Task: estimate the RPBE//rev-vdW-DF2 result for AlHCl₂(ads) → AlCl₂(ads) + H(ads) on RuAl(110) with mixed Al/Ru termination (remark: the top lies below the separated reactants or products).
Answer: activation barrier relative to the adsorbed reactant 0.03 eV and ETS relative to the gas-phase reactant -2.11 eV

Q: What does r2SCAN+rVV10//rev-vdW-DF2 give for the reaction Ti(N(CH3)2)2Cl2* → Ti(N(CH3)2)2Cl* + Cl* on Si-terminated C54-TiSi2(111) precovered with 8.8 Cl per nm² (A = 1.36 nm²) (remark: the same calculation in rev-vdW-DF2 missed its lab check on clean surfaces' barriers; the surface itself rearranges; the layer rearranges into a lower form than its reference; the barrier may be too high, as the path starts above the reactants' lowest state; the saddle has no imaginary mode on a rigid slab; counts from the reactant's rearranged layer; the top may be too high, as its layer is in a higher form than the reactant's; the search may have missed a lower arrangement of the layer; may include a further rebuilding of the surface)?
A: The activation barrier relative to the adsorbed reactant is 2.12 eV.

Task: estimate the r2SCAN+rVV10//rev-vdW-DF2 result for the reaction CoCl2* → CoCl* + Cl* on Si-terminated CoSi2(111) precovered with 3.6 N(CH3)2 per nm² (1.12 nm² cell) (remark: the same calculation in rev-vdW-DF2 missed its lab check on clean surfaces' barriers; the layer rearranges into a higher form than its reference, and a lower one may exist).
Answer: activation barrier relative to the adsorbed reactant 0.56 eV, reverse reaction barrier with respect to separately adsorbed products 1.22 eV, ETS relative to the gas-phase reactant -2.26 eV and transition-state destabilization relative to the clean surface, both energies referenced to the gas (positive = less stable) 0.42 eV

Q: What does optB88-vdW//rev-vdW-DF2 give for the dissociation of adsorbed CH₃OH into adsorbed CH₂OH and H on Ir(100) (remark: the same calculation in rev-vdW-DF2 missed its lab check)?
A: The activation barrier relative to the adsorbed reactant is 0.63 eV and the ETS relative to the gas-phase reactant is -0.15 eV.

Q: What does optB88-vdW//rev-vdW-DF2 give for the reaction Zr(CH3)2(Cp)* → Zr(CH3)2* + (Cp)* on Si-terminated ZrSi2(021) (axes c < a < b) (remark: the same calculation in rev-vdW-DF2 missed its lab check; only an estimate, as no saddle converged)?
A: The activation barrier relative to the adsorbed reactant is 1.95 eV.

Task: estimate the r2SCAN+rVV10//rev-vdW-DF2 result for CHNH₂(ads) → CHNH(ads) + H(ads) on Al-terminated Ni₂Al₃(101̄1) (remark: the same calculation in rev-vdW-DF2 missed its lab check).
Answer: activation barrier relative to the adsorbed reactant 1.17 eV

Task: estimate the r2SCAN+rVV10//rev-vdW-DF2 result for cyclo[CCHCHCHCCHCHCH]_ad → CHCHCCHCHCHCCH_ad on the (100) surface of Rh (remark: the same calculation in rev-vdW-DF2 missed its lab check).
Answer: activation barrier relative to the adsorbed reactant 0.74 eV

Task: estimate the RPBE//rev-vdW-DF2 result for the reaction Nb(CH3)3Cl2* → Nb(CH3)3Cl* + Cl* on Si-terminated NbSi2(10-12) precovered with 9.8 H per nm² (1.53 nm² cell) (remark: the layer rearranges into a higher form than its reference, and a lower one may exist; the saddle has no imaginary mode on a rigid slab; the surface itself rearranges; the reactant is unbound in this method, so this means little).
Answer: activation barrier relative to the adsorbed reactant 0.41 eV

Q: What does r2SCAN+rVV10//rev-vdW-DF2 give for the reaction Mo(cyclo[CCHCHCHCH])* → Mo* + cyclo[CCHCHCHCH]* on Si-terminated hexagonal MoSi2(10-11) (remark: the same calculation in rev-vdW-DF2 missed its lab check; DFT didn't follow the whole path)?
A: The activation barrier relative to the adsorbed reactant is 2.28 eV.

Task: estimate the r2SCAN+rVV10//rev-vdW-DF2 result for the reaction SiH3CH3* → CH3* + SiH3* on Si-terminated TaSi2(10-12) precovered with 15.7 F per nm² (1.53 nm² cell) (remark: the same calculation in rev-vdW-DF2 missed its lab check on clean surfaces' barriers; the surface itself rearranges; the layer rearranges into a lower form than its reference; the layer has a lower arrangement that the search missed; the barrier may be too high, as the path starts above the reactants' lowest state; counts from the reactant's rearranged layer; the top may be too high, as its layer is in a higher form than the reactant's; the search may have missed a lower arrangement of the layer; may include a further rebuilding of the surface).
Answer: activation barrier relative to the adsorbed reactant 1.64 eV

Q: What does rev-vdW-DF2 give for the reaction OH* → H* + O* on Al/Cu-terminated θ-CuAl2(101) (remark: this method missed its lab check)?
A: The activation barrier relative to the adsorbed reactant is 0.82 eV.

Q: What does r2SCAN+rVV10//rev-vdW-DF2 give for the reaction Al(CH3CH(CH2)CH3)2(CH3)* → Al(CH3CH(CH2)CH3)2* + CH3* on Al-terminated D023-ZrAl3(110) (remark: the same calculation in rev-vdW-DF2 missed its lab check)?
A: The activation barrier relative to the adsorbed reactant is 0.06 eV and the ETS relative to the gas-phase reactant is -1.56 eV.

Task: estimate the r2SCAN+rVV10//rev-vdW-DF2 result for the elementary step AlHCl* → AlCl* + H* on the Al/Cu-terminated η2-CuAl(001) surface, with cell axes ordered b < c < a (remark: the same calculation in rev-vdW-DF2 missed its lab check).
Answer: activation barrier relative to the adsorbed reactant 0.75 eV

Task: estimate the r2SCAN+rVV10//rev-vdW-DF2 result for the reaction Ni(EtCp)2* → Ni(EtCp)* + (EtCp)* on Al-terminated NiAl(100) (remark: the same calculation in rev-vdW-DF2 missed its lab check; DFT didn't follow the whole path).
Answer: activation barrier relative to the adsorbed reactant 0.00 eV and ETS relative to the gas-phase reactant -2.14 eV

Task: estimate the optB88-vdW//rev-vdW-DF2 result for the reaction cyclo[CH2CHCHCHCHCH]* → C6H6* + H* on Si/Ti-terminated Ti5Si3(0001) (remark: the same calculation in rev-vdW-DF2 missed its lab check; the program warned about an electronic state).
Answer: activation barrier relative to the adsorbed reactant 0.61 eV

Task: estimate the RPBE//rev-vdW-DF2 result for SiH₂Cl₂* → SiH₂Cl* + Cl* on Si-terminated IrSi(011) (b < a < c) with 5.1 F nm⁻² preadsorbed (A = 1.57 nm²) (remark: it may split as it lands; only an estimate, as no saddle converged; the reactant is unbound in this method, so this means little).
Answer: activation barrier relative to the adsorbed reactant 1.05 eV

Q: What does optB88-vdW//rev-vdW-DF2 give for the reaction PtO(MeCp)* → Pt(MeCp)* + O* on Pt(111) (remark: the same calculation in rev-vdW-DF2 missed its lab check; an adsorbate's ring lies on the surface, and has nearly left its metal)?
A: The activation barrier relative to the adsorbed reactant is 0.21 eV.

Task: estimate the r2SCAN+rVV10//rev-vdW-DF2 result for the reaction Hf(CH3O)(MeCp)2N* → Hf(MeCp)2N* + CH3O* on Hf/N-terminated HfN(100) (remark: the same calculation in rev-vdW-DF2 missed its lab check).
Answer: activation barrier relative to the adsorbed reactant 1.34 eV

Q: What does r2SCAN+rVV10//rev-vdW-DF2 give for SiCl₄* → SiCl₃* + Cl* on Co-precovered Co/Si-terminated CoSi(100) (20.5 Co/nm²) (A = 1.17 nm²) (remark: the same calculation in rev-vdW-DF2 missed its lab check on clean surfaces' barriers; the energy of spin polarization is rev-vdW-DF2's; the slab's lower magnetic state isn't used; further bonds break past the saddle)?
A: The activation barrier relative to the adsorbed reactant is 0.25 eV and the ETS relative to the gas-phase reactant is -0.67 eV.

Q: What does RPBE//rev-vdW-DF2 give for the reaction BH2OC(CH3)(CHC(CH3)(O))* → BHOC(CH3)(CHC(CH3)(O))* + H* on Mo(110) (remark: a lower, chelated state may have been missed)?
A: The activation barrier relative to the adsorbed reactant is 0.17 eV.

Task: estimate the r2SCAN+rVV10//rev-vdW-DF2 result for the reaction NiCp(NO)* → Ni(NO)* + (Cp)* on Si-terminated NiSi2(111) precovered with 15.6 Si per nm² (A = 1.15 nm²) (remark: the same calculation in rev-vdW-DF2 missed its lab check on clean surfaces' barriers; the surface itself rearranges; only an estimate, as no saddle converged).
Answer: activation barrier relative to the adsorbed reactant 1.20 eV and ETS relative to the gas-phase reactant -0.37 eV

Task: estimate the optB88-vdW//rev-vdW-DF2 result for the reaction Ru(cymene)(chd)* → Ru(cymene)* + chd* on Ru(10-11) (chd: 1,3-cyclohexadiene, cymene: p-cymene) (remark: the same calculation in rev-vdW-DF2 missed its lab check; the path may rise further; only an estimate, as no saddle converged).
Answer: activation barrier relative to the adsorbed reactant 1.25 eV and ETS relative to the gas-phase reactant -0.69 eV

Q: What does RPBE//rev-vdW-DF2 give for the reaction (Cp)* → cyclo[CCHCHCHCH]* + H* on Ni-terminated δ-Ni2Si(100) (axes b < a < c) precovered with 15.3 Si per nm² (A = 1.05 nm²) (remark: the surface itself rearranges; the barrier may be too high, as the path starts above the reactants' lowest state)?
A: The activation barrier relative to the adsorbed reactant is 1.29 eV.

Task: estimate the r2SCAN+rVV10//rev-vdW-DF2 result for the reaction Pt(CH3)2(CO)2* → Pt(CH3)(CO)2* + CH3* on Si-terminated PtSi(011) (axes b < a < c) precovered with 5.7 Cl per nm² (A = 1.58 nm²) (remark: the same calculation in rev-vdW-DF2 missed its lab check on clean surfaces' barriers; the surface itself rearranges).
Answer: activation barrier relative to the adsorbed reactant 1.86 eV

Q: What does rev-vdW-DF2 give for the dissociation of adsorbed CH₃N(C)CHCH(O)N(CH₃)CH₃ into adsorbed CH₃N(C)CHCH(O)N(CH₂)CH₃ and H on Co(0001) (remark: this method missed its lab check)?
A: The activation barrier relative to the adsorbed reactant is 0.97 eV.

Task: estimate the optB88-vdW//rev-vdW-DF2 result for the reaction SiCl3N(CH3)2* → SiCl2N(CH3)2* + Cl* on Si-terminated HfSi(210) (axes b < c < a) (remark: the same calculation in rev-vdW-DF2 missed its lab check).
Answer: activation barrier relative to the adsorbed reactant 0.14 eV and ETS relative to the gas-phase reactant -0.89 eV

Q: What does rev-vdW-DF2 give for the transfer of one chlorine atom from SiH₃Cl* to the surface, leaving SiH₃*, on NiSi(111) (Ni/Si-terminated, 1.7 preadsorbed CH₂CHCH₂/nm²) (A = 1.16 nm²) (remark: this method missed its lab check on clean surfaces' barriers)?
A: The activation barrier relative to the adsorbed reactant is 0.19 eV, the reverse reaction barrier with respect to separately adsorbed products is 1.42 eV and the ETS relative to the gas-phase reactant is -0.33 eV.

Task: estimate the r2SCAN+rVV10//rev-vdW-DF2 result for the reaction Al(N(CH3)2)3* → Al(N(CH3)2)2* + N(CH3)2* on Al/Sc-terminated Al3Sc(111) precovered with 3.4 N(CH3)2 per nm² (2.03 nm² cell) (remark: the same calculation in rev-vdW-DF2 missed its lab check on clean surfaces' barriers; the layer rearranges into a higher form than its reference, and a lower one may exist).
Answer: activation barrier relative to the adsorbed reactant 0.60 eV